First-principles data

r2SCAN+rVV10 predicts that the reaction O-Mn(C5H5)* + H2O → O-Mn(OH)* + CpH (co-reactant's ligand exchange; following O-H* + MnCp2 → O-Mn(C5H5)* + CpH; the grafted Mn is bonded to one O and one OH of the surface) on hydroxylated α-cristobalite SiO$_{2}$(101) with 4.9 single silanols per nm² (1.63 nm² cell) (remark: the reference surface isn't in its lowest form; the reference surface relaxed to a lower form) has an interatomic distance of the newly created Mn-O bond in the reaction product of 1.88 Å.